DFT results

At the PBEsol level, the (10-10) surface of Y3FeAl3Sn2 (P-62m) (12.4 Å film) shows a density of states within about 0.2 eV of the Fermi level of 0.682 states/eV per atom.

At the LDA level, the (110) face of Zr6C5 (zirconium carbide) (C2/m) (4.7 Å film) shows a density of states within about 0.2 eV of the Fermi level of 0.785 states/eV per atom.

According to AM05, Ba2Sr2SeTe3 (Cmmm) has an energy of formation of -1.92 eV/atom.

According to HSE06, the CdSbP(100) surface (C2) (4.4 Å film) has a calculated smallest direct gap of 1.641 eV.

According to SOGGA, a (110) film of Sr3MgIn2 (about 9 Å thick, with Al for the outermost In) has a work function of 3.07 eV.

According to r2SCAN, Sn_Ca× in intermetallic CaZn2Sn2 (P4/nmm) (30-atom cell) has a density of states within about 0.4 eV of the Fermi level of 0.243 states/eV per atom.

At the r²SCAN+rVV10 level, V_Ti× (15-fold site) in Ti3SnC (titanium tin carbide) (Cmcm) (30-atom cell) shows a density of states within about 0.4 eV of the Fermi level of 0.680 states/eV per atom.

At the LDA level, the (001) surface of Ru4Ni (Immm) (19.6 Å film) shows a work function of 4.78 eV.

According to OFR2, KNaLiAu3P2 (R3m) has a volume of 21.7 Å³/atom.

According to HSE06, Pb_Bi in In3Bi3Se8 (indium bismuth selenide) (R-3m) (1 in 6) has a density of states within about 0.4 eV of the Fermi level of 0.179 states/eV per atom.

At the vdW-DF-cx level, Mg4Zn3 (P63/m) shows a calculated band gap of 0.00 eV.

According to r²SCAN+rVV10, FrInO2 (francium indium oxide) (I-42d) has a calculated smallest direct gap of 2.224 eV.